the reaction Mo(CH2CHCH2)Cp(CO)2* → Mo(CH2CHCH2)Cp(CO)* + CO* on Mo(321) by r²SCAN+rVV10//rev-vdW-DF2 (remark: the same calculation in rev-vdW-DF2 missed its lab check) -> apparent activation barrier, referenced to the gas-phase reactant -5.85 eV
breakup of surface-bound HCOOH into adsorbed HCO and OH fragments on the (0001) face of ruthenium already carrying 4.9 C<sub>2</sub>H<sub>5</sub> per square nanometer, 1.02 nm² cell by r²SCAN+rVV10//rev-vdW-DF2 (remark: the same calculation in rev-vdW-DF2 missed its lab check on clean surfaces' barriers; the layer has a lower arrangement that the search missed; the search may have missed a lower arrangement of the layer; any barrier to entering the layer is left out) -> apparent activation barrier, referenced to the gas-phase reactant -0.63 eV
dissociation of adsorbed Ir(cod)(Cp) into adsorbed Ir(cyclo[CCHCHCHCH])(cod) and adsorbed H on Ir(211), cod: 1,5-cyclooctadiene by RPBE//rev-vdW-DF2 (remark: the barrier may be far too high, as the path may not begin at the reactant's lowest pose; DFT didn't follow the whole path) -> apparent activation barrier, referenced to the gas-phase reactant 0.05 eV